rev-vdW-DF2 gives CH3CHI* on PF3-precovered Ir(111), 2.9 PF3 nm⁻² (slab cell with a surface area of 1.03 nm²) (remark: an adsorbed state may be short-lived) a minimum adsorbate–surface C–Ir distance of 2.05 Å, a minimum adsorbate–surface I–Ir distance of 2.65 Å, an adsorbate C–H bond length of 1.10 Å, a d(C–C) in the adsorbate of 1.51 Å and an adsorbate C–I bond length of 2.33 Å.